Simulation summary

Within PBE0-D3(BJ)/SMD//B3LYP-D4, the aqueous cleavage of the Si-B bond of Si(OH)3-BH3⁻ (a cluster model of boron-doped silicon) by F⁻ (3 extra explicit H2O, [etchant] = 1 M, dissociative mechanism) (remark: this method missed its lab check; continuum solvation is poor at so high a charge) is found to have an overall free-energy barrier ΔG‡ (25 °C, largest climb from the reactants or any earlier minimum) of 142.3 kJ/mol and a per-bond log10 TST rate (rate in s⁻¹) for 1 M etchant at T = 25 °C of -12.1.

Within DD-r2SCAN, Sb on Y's site in cubic Y2O3 (Ia-3) (on the Y site with 6 O neighbours at a mean 2.28 Å, net spin 0 μB at charge 0 and 1 μB at charge -1, in a metastable form at charge -1) (remark: one charge is never the lowest (negative U)) is found to have a total mass-weighted distortion ΔQ (0/-1) of 6.49 amu^½ Å and a largest atom displacement on changing charge state, 0/-1 of 0.52 angstrom.

Within RPBE on r2SCAN geometries, an extra Bi atom in amorphous Ta40W35Si25 (relaxed from the largest voids, mean over sites) (remark: not checked against measurements; a learned potential made the glass; the glass settled further at some sites) is found to have a dissolution energy relative to bulk Bi of 3.33 eV.

Mg on Zr's site next to Si on Zr's site in monoclinic ZrO2 (P21/c) (charge -1, spin 1/2, about C1 symmetry, nucleus: O with 1 Si at 1.60 Å, 1 Zr at 2.10 Å and 1 Mg at 2.18 Å, 2.7 Å from the atom with the most spin) was studied in r2SCAN on HSE06 geometries (remark: this charge is never the stable one; in a test radical the isotropic part was over 25% off the all-electron value), where its a$_{iso}$(¹⁷O) equals -6.89 MHz and its anisotropic part b of the ¹⁷O hyperfine interaction (A∥ = a$_{iso}$ + 2b) equals -6.24 MHz.